Calculated properties

crystal  method  result
BaAgP(10-12) grown on GeSe(100), fit 2  r2SCAN+rVV10 with HSE06 band edges  valence offset (film less substrate) 0.718 eV; conduction offset (film less substrate) 0.121 eV
In(101) on LaGaO3(120) (orthorhombic perovskite structure)  r2SCAN+rVV10  spacing 2.06 Å